Calculated properties

GGA-PBEsol predicts that Mg2TiSn (P4/mmm) has a theoretical E_gap of 0.00 eV.
PET-OMAD-S+D3(BJ) (machine-learned potential) predicts that cubic SrTiO3 (+1.12% shear deformation between [110] and [001]) has an E_strained − E_unstrained of 0.518 meV atom⁻¹ and a shear stress τ of 1.283 GPa.
r2SCAN+SOC predicts that tetragonal Ca2CuAl7 (P4mm, no. 99) has an enthalpy of formation of -0.29 eV per atom.
SCAN+rVV10 predicts that rhombohedral MoB3 (R-3m, no. 166) (biaxially strained by +0.8% in the (0001) plane) has a DOS within ~0.2 eV of E_F of 0.105 states/eV per atom, an E_strained − E_unstrained of 2.173 meV atom⁻¹ and an average in-plane normal stress (+ tensile, − compressive) of 4.865 GPa.
optB86b-vdW+U predicts that monoclinic ZnHfSiO5 (C2/c, no. 15) (remark: doubtful) has a hole effective mass (harmonic mean over directions) of 3.208 mₑ.
rVV10 gives monoclinic CaClI (C2/m, no. 12) (pressure: 2 GPa) (remark: without LO-TO splitting) a highest optical phonon frequency at Γ of 253 cm⁻¹.
r2SCAN0 predicts that monoclinic Al2STeSe (Cc, no. 9) has a theoretical E_gap of 4.31 eV.
r²SCAN gives tetragonal AgCu2SbS4 (I-42m, no. 121) a bulk modulus of 70 GPa.
mBEEF predicts that cubic LaSrMg4 (F-43m, no. 216) has a volume of 29.5 A^3/atom.
PET-OMat-S (machine-learned potential) gives orthorhombic MgMnPt2 (Pmmm, no. 47) (uniaxial [110] strain of +0.75%) a volume of 15.5 A^3/atom.
LDA predicts that trigonal Au2Cd3 (P-3m1, no. 164) has a theoretical E_gap of 0.00 eV.
optB88-vdW predicts that orthorhombic CuIr3 (Cmmm, no. 65) (uniaxial [100] strain of +2.4%) has a volume of 14.3 A^3/atom.
GGA-PBEsol gives tetragonal ordered Ba0.5Ca0.5Eu2 (P4/mmm, no. 123) a theoretical E_gap of 0.00 eV.
LDA predicts that tetragonal Fe2Ni3Cu (P4/mmm, no. 123) has a theoretical E_gap of 0.00 eV.
r²SCAN gives LaScAl2 (P4/mmm) a mass per unit volume of 4.241 g/cc, a mean distance to the closest neighbouring atom of 3.032 Å, a lattice parameter a of 3.587 Å, a unit-cell edge length c of 7.237 Å and an average distance from the Al site to its 13 nearest neighbors of 3.256 Å.
GGA-PBEsol gives rhombohedral LaNiAuGa (R3m, no. 160) an enthalpy of formation of -0.56 eV per atom.
WC predicts that orthorhombic ScGaAl2N4 (Cmmm, no. 65) (biaxially strained by +2% in the (100) plane, cell otherwise fixed) has a theoretical E_g^dir of 2.187 eV.
r²SCAN predicts that cubic LiCaCoH6 (F-43m, no. 216) has a lattice parameter a of 6.750 Å, a mass per unit volume of 2.418 g/cc, a mean distance to the closest neighbouring atom of 1.718 Å, a minimum first-shell coordination distance d_min of Ca of 2.392 Å and a longest Ca–neighbour distance in the first coordination sphere of 2.392 Å.
r²SCAN gives tetragonal Zr3FeRh2 (P4/mmm, no. 123) a volume of 17.3 A^3/atom.
GGA-PBEsol gives NbRhGe (F-43m) (+1.5% uniaxial strain along [110], other dimensions held) (remark: without LO-TO splitting) a highest optical phonon frequency at Γ of 243 cm⁻¹.
GGA-PBEsol gives RbYS2 (R-3m) (remark: without LO-TO splitting) a highest optical phonon frequency at Γ of 269 cm⁻¹.
revPBE0 predicts that monoclinic Cu2NiZrO4 (P2/m, no. 10) has a magnetic moment per atom of 0.25 μ_B/atom.
r²SCAN predicts that orthorhombic NbAu5 (Cmmm, no. 65) has a volume of 17.6 A^3/atom.
EAM (force field) gives hcp Au (P63/mmc, no. 194) (uniaxial [11-20] strain of -1%) (remark: without LO-TO splitting) a highest optical phonon frequency at Γ of 127 cm⁻¹.